First-principles data

PBEsol run on NbPt (Amm2), +1% uniaxial strain parallel to [001] finished: density of states within about 0.2 eV of the Fermi energy = 1.117 states/eV per atom, E_strain = 1.075 meV per atom, uniaxial stress (tension positive) = 1.805 GPa
MS1 run on Ta3Mo3Al2C4 (P3m1) (remark: doubtful: it includes the strain energy of another functional's geometry) finished: ΔH_f = -0.15 eV per atom
optPBE-vdW run on TeSe2 (C2/m), +2% strain along [001], no Poisson relaxation finished: min. optical phonon freq. at Γ (imag. as negative) = -70.36 cm^-1
PBEsol run on Mo2ZnC (P-6m2) (remark: without LO-TO splitting) finished: highest-frequency Γ mode without LO–TO splitting = 659 cm^-1
PBEsol run on lithium zirconate (Cmmm) (remark: without LO-TO splitting) finished: highest-frequency Γ mode without LO–TO splitting = 630 cm^-1
r2SCAN+SOC run on Rh2In3 (P-3m1) finished: calculated VBM–CBM gap = 0.00 eV
SCAN run on PbB2Se2S2 (C2) (remark: doubtful: it includes the strain energy of another functional's geometry) finished: excess enthalpy over a mechanical mixture of I422 PbB2Se4 and I422 PbB2S4 = 5.216 meV per atom
r²SCAN run on ordered In0.5Al0.5As0.5Sb0.5 (Pmm2), at a pressure of 1 GPa finished: unit-cell edge length a = 4.281 Å, unit-cell edge length b = 4.329 Å, lattice constant c = 6.100 Å, volumetric mass density = 4.973 g/cc, average nearest-neighbor distance = 2.575 Å, d_min(Al–first shell) = 2.504 Å
optB86b-vdW run on Sc4Bi3Te (Cmmm) finished: ΔH_f = -0.84 eV per atom
MACE-MPA-0 (machine-learned potential) run on ZrAgGa2 (P4/mmm) (remark: without LO-TO splitting) finished: highest-frequency Γ mode without LO–TO splitting = 180 cm^-1
HSE06 run on PbZnTe2 (P-4m2) finished: ΔH_f = -0.38 eV per atom
r2SCAN+rVV10 run on boron nitride (P-6m2), +1% uniaxial strain parallel to [0001] finished: E_strain = 0.100 meV per atom, uniaxial stress (tension positive) = 0.356 GPa